DFT results

Q: What does r²SCAN give for NaNi₆Ge₄ (space group P6̄m2, #187) (remark: −2.40 eV on another face)?
A: The DFT-r2SCAN HCOO adsorption energy is -2.66 eV.